{"formula": "aqueous reaction HF + H13FSi9 (SMILES F[Si]12[SiH2][SiH]3[SiH2][SiH]([SiH2][SiH]1[SiH2]3)[SiH2]2) → H14F2Si9 (SMILES F[Si]1(F)[SiH2][SiH]2[SiH2][SiH]([SiH3])[SiH2][SiH]1[SiH2]2)", "case": "undissociated molecules at 1 mol/L in pure water, no explicit solvent", "xc": "LC-ωPBE-D3(BJ)/SMD//B3LYP-D4", "remark": "checked against only a few measurements; the continuum hydrates HF too weakly", "free energy of reaction ΔGr (T = 25 °C) [kJ mol⁻¹]": -91.3}
{"formula": "SiC", "sg": "P6_3mc, hexagonal", "case": "1/3[-1100](0001) slip, 4H polytype, in the glide set, with 2×10²⁰ free electrons per cm³", "xc": "PBEsol on r2SCAN geometries", "remark": "not checked against measurements", "unstable stacking-fault energy, relaxed only along the normal [mJ/m²]": 2985, "generalized stacking fault energy (GSFE) at the end of the slip path, relaxed only normal to the fault plane [mJ/m²]": 1.6}
{"formula": "Pb-doped m-ZrO2 (P21/c), 3.12 cat% Pb, with 1.56% compensating O vacancies", "case": "stress-free, one quasi-random Zr31PbO63 cell", "xc": "r2SCAN", "remark": "not checked against measurements", "shortest edge length of the pseudo-cubic unit cell [Å]": 5.146, "bpc (apc ≤ bpc ≤ cpc) [Å]": 5.250, "length of the longest pseudocubic cell edge [Å]": 5.326}
{"formula": "clean, atomically smooth (211) surface of body-centered cubic molybdenum", "case": "146 Å² surface cell", "xc": "r2SCAN", "top interlayer relaxation Δd12 (negative = contraction) [%]": -16.6}
{"formula": "polar orthorhombic (Pca21) ZrO2 with Mg on 3.12% of the cation sites and compensating vacancies on 1.56% of the O sites", "case": "clamped to the polar phase's (001) plane at -1% biaxial strain, in its own lowest orientation, one quasi-random Zr31MgO63 cell", "xc": "r2SCAN+rVV10", "remark": "not checked against measurements", "relative energy with respect to the ferroelectric Pca2_1 film [meV per formula unit]": 0.0}
{"formula": "gas-phase reaction Hf(CH3O)(MeCp)2(CH3) + SiH3NHSiH3 → Hf(N(SiH3)2)(MeCp)2(CH3) + CH3OH", "case": "second reactant: a molecular model of an imide bridge; surface modeled: silicon nitride", "xc": "r2SCAN-D4//ωB97X-D3(BJ)", "remark": "not checked against measurements", "activation enthalpy ΔH‡ at 298 K for the singlet pathway from isolated reactants [kJ mol⁻¹]": 52.6}
{"formula": "amorphous SiO2 surface bearing 4.1 OH groups per nm²", "case": "reaction [C2H3O2]* + Ru(EtCp)(NC4H4) → EtCp* + [C2H3O2]Ru(NC4H4) (Ru(EtCp)(NC4H4) = (ethylcyclopentadienyl)(pyrrolyl)ruthenium) at a full inhibitor layer of acetic acid (bound by AcOH + OH* → C2H3O2* + H2O; 3.4 per nm²), 1.45 nm² cell", "xc": "rev-vdW-DF2//r2SCAN+rVV10", "remark": "not checked against measurements; one patch of a glass that a learned potential made; the slab has a lower form", "net reaction energy with reactants and products at infinite separation [eV]": 2.54}
{"formula": "gaseous SiH3(SMe)", "case": "name: (methanethiolato)silane", "xc": "ωB97X-D3(BJ)", "q_Hirshfeld(Si) [e]": 0.28, "Hirshfeld charge on each terminal H atom bonded to the central Si [e]": -0.06, "Hirshfeld charge on the methanethiolato ligand [e]": -0.07}
{"formula": "gaseous GaCl2(NH3)", "case": "name: amminedichlorogallium", "xc": "ωB97X-D3(BJ)", "q_Hirshfeld(Ga) [e]": 0.27, "net charge on each Cl atom from Hirshfeld population analysis [e]": -0.29, "q_Hirshfeld(NH3) [e]": 0.30, "Hirshfeld Nα − Nβ for the Ga atom": 0.72, "Hirshfeld spin population on each Cl atom": 0.11, "integrated Hirshfeld spin density on the NH₃ ligand": 0.07}
{"formula": "gas-phase ion-pair formation e⁻ + InCl2(NMe3) → InCl2⁻ + NMe3⁺ + e⁻", "xc": "PBE0-D3(BJ)//ωB97X-D3(BJ)", "remark": "not checked against measurements", "thermodynamic energy threshold E_thr at 0 K [eV]": 5.45}
{"formula": "Si adatom on Si-terminated fluorite CoSi2(311)", "case": "ideal cut, lowest-energy termination", "xc": "r2SCAN", "remark": "not checked against measurements; the vibrations may not be converged with the k-points; this ideal face wouldn't be stable in equilibrium", "Vineyard hopping prefactor ν across [0-11] [THz]": 110}
{"formula": "the gas-phase dissociative ionization e⁻ + GeEtCl3 → GeCl3 + C2H5⁺ + 2 e⁻", "xc": "B2GP-PLYP-D3(BJ)//ωB97X-D3(BJ)", "remark": "not checked against measurements", "thermodynamic energy threshold E_thr at 0 K [eV]": 11.35}
{"formula": "one added water molecule (whole or as two hydroxyls) in amorphous Ga-Zn oxide (Ga:Zn = 1:1)", "case": "at a site beside a void where it rests at charge 0 as two hydroxyls, with O bonded to Zn at 1.93 Å, Zn at 2.00 Å, Zn at 2.10 Å, and O bonded to Zn at 1.90 Å, Fermi level at the conduction band minimum, against water vapour", "xc": "HSE06 (relaxed in HSE06)", "remark": "a learned potential made the glass; not checked against measurements, and a related check on crystals missed; without dispersion; one site in one model", "formation energy of the defect in the 0 charge state [eV]": -0.47}
{"formula": "gaseous Se(NH2)", "case": "name: amidoselenium", "xc": "binary-encounter-Bethe (BEB) theory on Hartree-Fock orbitals with an ωB97M-V threshold", "remark": "not checked against measurements; its ionization threshold is unsure", "total EI cross section (10 eV) [Å²]": 0.286, "total EI cross section (12 eV) [Å²]": 0.960, "total EI cross section (15 eV) [Å²]": 1.95, "total EI cross section (20 eV) [Å²]": 3.46, "total EI cross section (30 eV) [Å²]": 5.38, "total EI cross section (50 eV) [Å²]": 6.74}
{"formula": "amorphous InGaZnO4 (cooled at 270 K/ps)", "case": "In atom (bonded to 6 O; 3.42 Å from the defect) at interstitial H (charge -1; as H on metal; nearest metals Zn at 1.7 Å, In at 1.8 Å, Zn at 2.9 Å, Ga at 3.2 Å and In at 3.4 Å)", "xc": "r2SCAN", "remark": "not checked against measurements; a learned potential made the glass; usually not the lowest form at this charge; includes a lasting rearrangement of the glass; without the cell's charged background, about 0.2 eV higher per unit of positive charge; with the core hole its sign may differ", "initial-state In 1s core-level binding energy shift relative to the In average in the defect-free film [eV]": 0.41, "initial-state In 1s core-level shift (CLS) from the same atom's binding energy in the pristine structure [eV]": -0.08}
{"formula": "amorphous In-Ga-Zn oxide (In:Ga:Zn = 4:2:3)", "case": "In atom (bonded to 6 O at 2.09 to 2.51 Å), defect-free, quenched sample 1", "xc": "r2SCAN with semicore states", "remark": "such values missed their lab check, which had only other elements; a learned potential made the glass", "¹¹⁵In NQCC (C_Q) [MHz]": -258}